DFT results

We ran r²SCAN on Be$_2$F$_6$Zn (No. 5) (remark: without LO-TO splitting) and found that its highest zone-center phonon frequency is 864 cm-1.